r²SCAN+rVV10 gives a short-circuited metal-insulator-metal stack (metal: Mo(110), insulator: wurtzite Al0.67Sc0.33N(0001)) (8 cation planes thick, ordered alloy with zigzag chains of the rarer cation, bcc Mo strained to fit the film, single domain, with Mg in place of all the outermost cations at its top interface, polarized toward the top interface) (remark: not checked against measurements; an interface reacted) an out-of-plane electric field in the film (negative when opposite to the polarization) of 1.1 MV/cm.
LDA on r²SCAN+rVV10 geometries predicts that a shorted capacitor of tetragonal (P4mm) PbTiO3 (001) on SrO-ended SrRuO3(001) and under SrO-ended SrVO3(001) (17 cation planes thick, ending in TiO2, cubic perovskite SrRuO3 and cubic perovskite SrVO3 strained to fit the film, abrupt single-domain model, polarized away from the top interface, reached by spontaneous reversal from the opposite polarity) (remark: not checked against measurements; carriers spilled into the film in r2SCAN+rVV10, so barriers and fields reflect a pinned band edge, not the interface) has an out-of-plane electric field in the film (negative when opposite to the polarization) of -3.2 MV/cm.
LDA on r²SCAN+rVV10 geometries gives a shorted capacitor of polar (Pca21) Hf0.5Zr0.5O2 (001) between Ta-ended TaN(111) electrodes (8 cation planes thick, ordered alloy, rock-salt TaN strained to fit the film, abrupt single-domain model, polarization counted from cubic fluorite, with 1/2 O removed for each outermost cation at its top interface, polarized away from the top interface) (remark: not checked against measurements; an electrode reconstructed) an out-of-plane electric field in the film (negative when opposite to the polarization) of 3.0 MV/cm.
TASK on r²SCAN+rVV10 geometries predicts that a shorted capacitor of polar (Pca21) Hf0.5Zr0.5O2 (001) between Mo(110) electrodes (8 cation planes thick, ordered alloy, bcc Mo strained to fit the film, abrupt single-domain model, polarization counted from cubic fluorite, with 1/6 O removed for each outermost cation at its top interface, polarized toward the top interface) (remark: not checked against measurements) has an out-of-plane electric field in the film (negative when opposite to the polarization) of 0.2 MV/cm.